transition-state theory on optB88-vdW//r²SCAN+rVV10 (no better than guessing on published processes) gives the initial uptake of dichlorobis(cyclopentadienyl)hafnium with no inhibitor on bare Mo(110) versus amorphous SiO2 with 4.1 OH per nm² (precursor at 10 Pa) (remark: r2SCAN+rVV10 missed its lab check on sticking probabilities; first steps on ideal surfaces, not a film's selectivity; one patch of a glass that a learned potential made; the reference surface relaxed to a lower form; the slab has a lower form; this approach missed its lab check on selectivity; uptake on Mo(110) may be too high; uptake on SiO2 may be too low) a log10 of the uptake rate on Mo(110) over that on SiO2 (250 °C) of 2.2 and a log10 of the uptake rate on Mo(110) over that on SiO2 (350 °C) of 3.0.